DFT results

At the PBE level, CdHgZnS₃ (Imm2) (+6.75% shear strain between [001] and [100]) shows a hole effective mass mh* harmonically averaged over directions of 0.243 m0, a strain energy Es of 9.922 meV atom⁻¹ and a shearing stress of 1.925 GPa.
According to PBE, ordered BaZr₀.₅Ti₀.₅O₃ (Amm2) (remark: doubtful) has a hole effective mass mh* harmonically averaged over directions of 1.337 m0.
According to PBE, ordered Cd₀.₅Zn₀.₅S₀.₇₅Se₀.₂₅ (P3m1) has a hole effective mass mh* harmonically averaged over directions of 0.297 m0.
At the vdW-DF2 level, Ba3TiO5 (I4/mcm) (+1% biaxial strain in the (110) plane, other dimensions held) (remark: doubtful) shows a hole effective mass mh* harmonically averaged over directions of 1.381 m0.
According to PBE, LaLi₂GaO₄ (C2/m) (at 10 GPa) (remark: doubtful) has a hole effective mass mh* harmonically averaged over directions of 2.634 m0.
At the LDA level, AlInGa2S6 (R3) shows a hole effective mass mh* harmonically averaged over directions of 0.595 m0.
According to rev-vdW-DF2, Ge2SnN4 (R3m) (remark: doubtful) has a hole effective mass mh* harmonically averaged over directions of 1.169 m0.
At the SCAN level, Cs5SrCaP3 (I-4m2) shows a hole effective mass mh* harmonically averaged over directions of 0.758 m0.
According to PBE, Li₂AgAl₃O₆ (C2/m) (-2.4% biaxial strain in the (001) plane, other dimensions held) (remark: doubtful) has a hole effective mass mh* harmonically averaged over directions of 4.553 m0.
According to r2SCAN, ZrSiO₄ (Cm) (remark: doubtful) has a hole effective mass mh* harmonically averaged over directions of 2.145 m0.
At the LDA level, a sheet of GaSe (+1% uniaxial strain along a shortest lattice vector) (remark: doubtful) shows a hole effective mass mh* harmonically averaged over directions of 3.036 m0.
At the PBE level, Be₂InN₂Cl (P6̄m2) (remark: doubtful) shows a hole effective mass mh* harmonically averaged over directions of 0.878 m0.
According to PBE, beta-Si₃N₄ (+3.6% uniaxial strain along [1-100]) has a hole effective mass mh* harmonically averaged over directions of 1.105 m0, a strain energy Es of 13.50 meV atom⁻¹ and a stress along the uniaxial loading direction (positive for tension) of 11.58 GPa.
According to PBEsol, ordered ZnZr₀.₅Ti₀.₅O₃ (C2/m) (+2% biaxial strain in the (001) plane, other dimensions held) has a hole effective mass mh* harmonically averaged over directions of 1.955 m0.
At the PBE+D3 level, perovskite MgGeO₃ (+3% uniaxial strain along [001]) shows a hole effective mass mh* harmonically averaged over directions of 1.276 m0, a strain energy Es of 7.035 meV atom⁻¹ and a stress along the uniaxial loading direction (positive for tension) of 7.553 GPa.
According to PBEsol, Ga₂AlN₃ (Cm) (+1.5% biaxial strain in the (001) plane) has a hole effective mass mh* harmonically averaged over directions of 0.552 m0, a strain energy Es of 5.335 meV atom⁻¹ and a mean biaxial stress (tension positive) of 5.171 GPa.